At the DFT-PBEsol level, Ga on Be's site next to a vacancy of Be in wurtzite BeO (P63mc) (in the lowest form on its migration path) (remark: a rival form or path lies close; not checked against measurements) shows a relaxation volume (charge -1, Fermi level at the valence band top) of 10.4 Å³ and a relaxation volume (charge -1, Fermi level at the conduction band bottom) of 2.7 Å³. At the DFT-HSE06 level, the Nᵢ–Cl(C) center in 4H-SiC (#186) (ground-state structure at each charge state q) (remark: not checked against measurements) shows a relaxation volume (charge 0) of 16.2 Å³, a slope of the formation energy with tensile biaxial strain in the (001) plane (charge 0) of -103 meV/% and a slope of the formation energy with tensile strain under uniaxial stress along [100] (charge 0) of -41 meV/%. According to DD-r2SCAN, the v(N)–S(N) center in alpha-GaN (ground-state structure at each charge state q) (remark: not checked against measurements) has a relaxation volume (charge 0) of 10.9 Å³, a slope of the formation energy with tensile biaxial strain in the (001) plane (charge 0) of -135 meV/%, a slope of the formation energy with tensile strain under uniaxial stress along [100] (charge 0, minimum over orientations) of -94 meV/% and a slope of the formation energy with tensile strain under uniaxial stress along [100] (charge 0, maximum over orientations) of 52 meV/%. According to HSEsol, Al on Si's site next to interstitial Li in α-quartz SiO2 (P3221) (in its lowest form at each charge) (remark: not checked against measurements) has a relaxation volume (charge +1, Fermi level at the valence band top) of 13.4 Å³ and a relaxation volume (charge +1, Fermi level at the conduction band bottom) of 30.1 Å³. According to DFT-r2SCAN, the v(Ti)–Nᵢ center in Ti₅Si₃ (#193) (vacancy on the 6g Ti site, in a hole beside the vacant site) (remark: probably only metastable against splitting into two defects) has a relaxation volume (192-site supercell) of -1.7 Å³, a distance from the defect atom to the nearest Ti atom of 2.06 Å and a distance from the N defect atom to the center of the vacant site of 2.44 Å. According to DFT-HSE06, Si on La's site next to Sr on La's site in hexagonal La2O3 (P-3m1) (in its lowest form at each charge) (remark: not checked against measurements) has a relaxation volume (charge -2, Fermi level at the valence band top) of 9.5 Å³, a relaxation volume (charge -2, Fermi level at the conduction band bottom) of 7.8 Å³, a slope of the formation energy with tensile biaxial strain in the (001) plane (charge -2, Fermi level at the valence band top) of -109 meV/%, a slope of the formation energy with tensile strain under uniaxial stress along [100] (charge -2, Fermi level at the valence band top, minimum over orientations) of -25 meV/% and a slope of the formation energy with tensile strain under uniaxial stress along [100] (charge -2, Fermi level at the valence band top, maximum over orientations) of -9 meV/%. According to DFT-HSE06, the La(Al)–F(O) center in α-Al₂O₃ (ground-state structure at each charge state q) (remark: not checked against measurements) has a relaxation volume (charge +1, Fermi level at the valence band top) of 19.2 Å³, a relaxation volume (charge +1, Fermi level at the conduction band bottom) of 27.4 Å³, a slope of the formation energy with tensile biaxial strain in the (001) plane (charge +1, Fermi level at the valence band top) of -547 meV/%, a slope of the formation energy with tensile strain under uniaxial stress along [100] (charge +1, Fermi level at the valence band top, minimum over orientations) of -201 meV/% and a slope of the formation energy with tensile strain under uniaxial stress along [100] (charge +1, Fermi level at the valence band top, maximum over orientations) of -177 meV/%. At the DFT-r2SCAN level, Hf on Ga's site next to interstitial H in beta-Ga2O3 (C2/m) (in its lowest form at each charge) (remark: the pair may not be bound; not checked against measurements) shows a relaxation volume (charge +2, Fermi level at the valence band top) of 10.8 Å³, a relaxation volume (charge +2, Fermi level at the conduction band bottom) of 25.2 Å³, a slope of the formation energy with tensile biaxial strain in the (001) plane (charge +2, Fermi level at the valence band top) of -162 meV/% and a slope of the formation energy with tensile strain under uniaxial stress along [100] (charge +2, Fermi level at the valence band top) of -29 meV/%. According to DFT-HSE06, the Be(Al)–Be(Al) center in 2H-AlN (ground-state structure at each charge state q) (remark: not checked against measurements) has a relaxation volume (charge -1, Fermi level at the valence band top) of -6.0 Å³, a relaxation volume (charge -1, Fermi level at the conduction band bottom) of -13.0 Å³, a slope of the formation energy with tensile biaxial strain in the (001) plane (charge -1, Fermi level at the valence band top) of 61 meV/%, a slope of the formation energy with tensile strain under uniaxial stress along [100] (charge -1, Fermi level at the valence band top, minimum over orientations) of 21 meV/% and a slope of the formation energy with tensile strain under uniaxial stress along [100] (charge -1, Fermi level at the valence band top, maximum over orientations) of 23 meV/%. At the DFT-HSE06 level, the Sc(Hf)–Mg(Hf) center in m-HfO₂ (ground-state structure at each charge state q) (remark: not checked against measurements) shows a relaxation volume (charge 0) of 0.7 Å³. According to DD-r2SCAN, the v(O)–Ge(Y) center in cubic Y₂O₃ (ground-state structure at each charge state q) (remark: not checked against measurements) has a relaxation volume (charge +1, Fermi level at the valence band top) of -6.8 Å³, a relaxation volume (charge +1, Fermi level at the conduction band bottom) of -2.1 Å³, a slope of the formation energy with tensile biaxial strain in the (001) plane (charge +1, Fermi level at the valence band top, minimum over orientations) of 19 meV/%, a slope of the formation energy with tensile biaxial strain in the (001) plane (charge +1, Fermi level at the valence band top, maximum over orientations) of 92 meV/%, a slope of the formation energy with tensile strain under uniaxial stress along [110] (charge +1, Fermi level at the valence band top, minimum over orientations) of -15 meV/% and a slope of the formation energy with tensile strain under uniaxial stress along [110] (charge +1, Fermi level at the valence band top, maximum over orientations) of 60 meV/%. According to DFT-r2SCAN, La on Ca's site next to O on F's site in CaF2 (Fm-3m) (in its lowest form at each charge) (remark: not checked against measurements) has a relaxation volume (charge +1, Fermi level at the valence band top) of 12.3 Å³ and a relaxation volume (charge +1, Fermi level at the conduction band bottom) of 23.1 Å³. At the DFT-PBEsol level, the v(Zr)–Ge(Zr) center in rock-salt ZrN (#225) (at the lowest point of the migration energy curve) (remark: a rival form or path lies close; not checked against measurements) shows a relaxation volume of -2.1 Å³. According to DFT-r2SCAN, the Zn(Si)–C(Si) center in Si-I (ground-state structure at each charge state q) has a relaxation volume (charge -1, Fermi level at the valence band top) of -22.6 Å³, a relaxation volume (charge -1, Fermi level at the conduction band bottom) of -19.7 Å³, a slope of the formation energy with tensile biaxial strain in the (001) plane (charge -1, Fermi level at the valence band top, minimum over orientations) of 134 meV/%, a slope of the formation energy with tensile biaxial strain in the (001) plane (charge -1, Fermi level at the valence band top, maximum over orientations) of 192 meV/%, a slope of the formation energy with tensile strain under uniaxial stress along [110] (charge -1, Fermi level at the valence band top, minimum over orientations) of 55 meV/% and a slope of the formation energy with tensile strain under uniaxial stress along [110] (charge -1, Fermi level at the valence band top, maximum over orientations) of 125 meV/%. According to DD-r2SCAN, the v(Sc)–F(O) center in cubic Sc₂O₃ (ground-state structure at each charge state q) (remark: not checked against measurements) has a relaxation volume (charge -2, Fermi level at the valence band top) of 7.4 Å³, a relaxation volume (charge -2, Fermi level at the conduction band bottom) of 4.8 Å³, a slope of the formation energy with tensile biaxial strain in the (001) plane (charge -2, Fermi level at the valence band top, minimum over orientations) of -114 meV/%, a slope of the formation energy with tensile biaxial strain in the (001) plane (charge -2, Fermi level at the valence band top, maximum over orientations) of -80 meV/%, a slope of the formation energy with tensile strain under uniaxial stress along [110] (charge -2, Fermi level at the valence band top, minimum over orientations) of -71 meV/% and a slope of the formation energy with tensile strain under uniaxial stress along [110] (charge -2, Fermi level at the valence band top, maximum over orientations) of 7 meV/%. According to DFT-r2SCAN, the Ge(C)–Be(C) center in diamond (C) (ground-state structure at each charge state q) has a relaxation volume (charge 0) of 11.3 Å³, a slope of the formation energy with tensile biaxial strain in the (001) plane (charge 0) of -567 meV/%, a slope of the formation energy with tensile strain under uniaxial stress along [110] (charge 0, minimum over orientations) of -400 meV/% and a slope of the formation energy with tensile strain under uniaxial stress along [110] (charge 0, maximum over orientations) of -160 meV/%.